With PBEsol, we obtain for a (001) slab of Ba₅P₄ in No. 64 (8.3 Å slab) an ionization potential (IP) of 2.22 eV.

With TM, we obtain for a (100) slab of In₅GaSb₆ in No. 5 (20.5 Å slab) an ionization potential (IP) of 4.52 eV.

With LDA, we obtain for the (11-20) surface of Bi2Sb2Te3 in R-3m (8.7 Å film) an ionization potential (IP) of 4.62 eV.

Calculations on the (001) surface of BaAgI3 in C2/m (10.2 Å film) with optB88-vdW yield an ionization potential (IP) of 5.97 eV.

Calculations on a (100) slab of Mg₃SnSe₄ in No. 121 (6.1 Å slab) with PBEsol yield an ionization potential (IP) of 5.23 eV.

With r2SCAN, we obtain for a (001) slab of TiVO₄ in No. 12 (12.3 Å slab) an ionization potential (IP) of 6.09 eV.

Calculations on a (100) slab of ordered SrMg₀.₅Zn₀.₅Bi₂ in No. 119 (4.5 Å slab) with HSE06 yield an ionization potential (IP) of 4.29 eV.

With PBEsol, we obtain for a (001) slab of KMnCl₃ in No. 11 (8.0 Å slab) (remark: not the ground state) an ionization potential (IP) of 5.22 eV.